DFT results

crystal  case  theory  remark  result
AlCl3 adsorbed on α-quartz SiO2(10-10) with 7.6 vicinal silanols per nm²  0.76 intact molecules per nm²  ωB97M-V//r2SCAN+rVV10  the same calculation in r2SCAN+rVV10 missed its lab check; counts from the monomer, though the vapour can be largely dimers  adsorption energy (negative if bound) -1.75 eV
atomic H adsorbed on Si/Ti-terminated Ti5Si3(0001)  -  r2SCAN+rVV10//rev-vdW-DF2  the same calculation in rev-vdW-DF2 missed its lab check; run without spin, with rev-vdW-DF2's change with spin added; the program warned about an electronic state  energy of formation from H2(g) -1.46 eV
a free-standing (111) film of 5 cation layers cut from monoclinic (P21/c) HfO2  2×1 cell, bare  r2SCAN+rVV10  not checked against measurements  d_1,2 (cation layers numbered from the surface, mean of both surfaces) 2.803 Å; d_2,3 (cation layers numbered from the surface, mean of both surfaces) 2.816 Å
cyclo[CH2CH2CH2CH2CH2CH]_ads → cyclo[CH2CH2CH2CH2CHCH]_ads + H_ads at the ruthenium (10-15) surface  -  r2SCAN+rVV10//rev-vdW-DF2  not checked against measurements  ΔE_rxn (species adsorbed separately) -0.64 eV